Simulation summary

1. Ru monomer on bare GaN(10-10): transition-state theory on PBEsol with r2SCAN+rVV10's prefactor (remark: the same calculation in r2SCAN+rVV10 missed its lab check on barriers) jump rate per path in the next-easiest direction after the easiest at 25 °C 3.8e-12 s⁻¹, jump rate per path in the next-easiest direction after the easiest at 100 °C 2.3e-07 s⁻¹, jump rate per path in the next-easiest direction after the easiest at 250 °C 0.063 s⁻¹, jump rate per path in the next-easiest direction after the easiest at 400 °C 66 s⁻¹